1. ordered Zr0.5Ti0.5C (space group P4/mmm, tetragonal): r2SCAN-L density of states within about 0.2 eV of the Fermi level 0.147 states/eV per atom